Calculations on the Sb<sub>Y</sub> defect in cubic Y<sub>2</sub>O<sub>3</sub> (on the Y site with 6 O neighbours at a mean 2.28 Å, net spin 0 μB at charge -2 and 1 μB at charge -3) with DD-r2SCAN (remark: a lower electronic state was found; it has rearranged away from the named sites; one charge is never the lowest (negative U); such values missed their lab check) yield a vertical photoionisation energy for electron release from charge state -3 of 2.75 eV.
With r²SCAN, we obtain for the Ta<sub>Hf</sub> defect in HfZrO<sub>4</sub> (Pc) (net spin 0 μB at charge +1 and 1 μB at charge 0) (remark: such energies were too low in their lab check) a vertical photoionisation energy for electron release from charge state 0 of 1.34 eV.
Calculations on Cl<sub>C</sub>–F<sub>i</sub> in 4H-SiC (on the hexagonal site of C, net spin 0 μB at charge 0 and 1 μB at charge -1, in a metastable form at charge 0) with r²SCAN (remark: a lower electronic state was found; such energies were too low in their lab check) yield a vertical photoionisation energy for electron release from charge state -1 of 0.64 eV and a vertical optical emission energy, defect to valence band, charge -1 before capture of 1.97 eV.
With HSE06, we obtain for interstitial H in ZnTe (F-43m) (net spin 0 μB at charge +1 and 1 μB at charge 0) (remark: one charge is never the lowest (negative U); such energies were too low in their lab check) a vertical photoionisation energy for electron release from charge state 0 of 1.36 eV and a vertical optical emission energy, defect to valence band, charge 0 before capture of 0.88 eV.
With r²SCAN, we obtain for Hf on Ga's site next to a vacancy of Ga in beta-Ga2O3 (C2/m) (on the Ga site with 4 O neighbours at a mean 1.84 Å and the Ga site with 4 O neighbours at a mean 1.84 Å, net spin 2 μB at charge 0 and 1 μB at charge -1) (remark: it has rearranged away from the named sites; one charge is never the lowest (negative U); the host also self-traps holes; such energies were too low in their lab check) a vertical excitation energy from the VBM to the defect level, initial charge state 0 of 1.86 eV.
With HISS, we obtain for Te on O's site in alpha-Al2O3 (R-3c) (net spin 1 μB at charge -1 and 0 μB at charge -2) (remark: one charge is never the lowest (negative U); such values missed their lab check) a vertical photoionisation energy for electron release from charge state -2 of 2.93 eV and a vertical optical emission energy, defect to valence band, charge -2 before capture of 6.51 eV.
Calculations on Sn<sub>Hf</sub>–Li<sub>i</sub> in monoclinic HfO<sub>2</sub> (net spin 0 μB at charge +1 and 1 μB at charge 0) with r²SCAN (remark: one charge is never the lowest (negative U); such energies were too low in their lab check) yield a vertical photoionisation energy for electron release from charge state 0 of 2.08 eV.
Calculations on O<sub>N</sub>–H<sub>i</sub> in β-Si<sub>3</sub>N<sub>4</sub> (on the N site with 3 Si neighbours at a mean 1.74 Å, net spin 0 μB at charge -2 and 1 μB at charge -3, in a metastable form at charge -2) with r²SCAN (remark: it has rearranged away from the named sites; one charge is never the lowest (negative U); the pair isn't bound at some charges; such energies were too low in their lab check) yield a vertical photoionisation energy for electron release from charge state -3 of 1.40 eV and a vertical optical emission energy, defect to valence band, charge -3 before capture of 3.59 eV.
Calculations on the Ir<sub>Al</sub> defect in wurtzite AlN (net spin 1 μB at charge -3 and 0 μB at charge -4) with r²SCAN (remark: an unsure charge correction; one charge would lose its carrier to a band; such energies were too low in their lab check) yield a vertical photoionisation energy for electron release from charge state -4 of 0.76 eV and a vertical optical emission energy, defect to valence band, charge -4 before capture of 4.15 eV.
With r²SCAN, we obtain for Pt on Ti's site in rutile TiO2 (P42/mnm) (net spin 0 μB at charge 0 and 1 μB at charge -1) (remark: depends on the cell's size; such energies were too low in their lab check) a vertical photoionisation energy for electron release from charge state -1 of 0.70 eV.
With HSE06, we obtain for Ti<sub>In</sub>–V<sub>In</sub> in cubic In<sub>2</sub>O<sub>3</sub> (on the In site with 6 O neighbours at a mean 2.18 Å and the In site with 6 O neighbours at a mean 2.19 Å, net spin 1 μB at charge +1 and 0 μB at charge 0) (remark: one charge is never the lowest (negative U); such energies were too low in their lab check) a vertical photoionisation energy for electron release from charge state 0 of 2.17 eV.
With r²SCAN, we obtain for the P<sub>Si</sub> defect in sinoite (Si<sub>2</sub>N<sub>2</sub>O) (net spin 0 μB at charge -1 and 1 μB at charge -2) (remark: it has rearranged away from the named sites; one charge is never the lowest (negative U); such energies were too low in their lab check) a vertical photoionisation energy for electron release from charge state -2 of 2.36 eV and a vertical optical emission energy, defect to valence band, charge -2 before capture of 3.27 eV.